Crystal & Space group & Functional & Theoretical bandgap [eV] \\
\hline
C$_{22}$H$_{32}$N$_{2}$NiO$_{10}$ & P1, No. 1 & r2SCAN+rVV10 & 2.91 \\
Cr(SO$_{4}$)$_{2}$ & C2/m, No. 12 & r2SCAN+U+rVV10 & 0.00 \\
Sr$_{2}$BiNiO$_{6}$ & I4/m, No. 87 & r2SCAN+U & 0.16 \\
Ce$_{2}$Ac$_{3}$UN$_{6}$ & C2/m, No. 12 & r2SCAN & 0.00 \\
BaIr8P4 & I4/m & r2SCAN & 0.00 \\
Rb$_{2}$PuHfTe$_{4}$ & P2/m, No. 10 & HSE06 & 0.00 \\
Ca3CoAl4O10 & Pca21 & HSE06 & 3.96 \\
Rb$_{3}$Ac$_{2}$PuO$_{6}$ & C2/m, No. 12 & HSE06 & 2.18 \\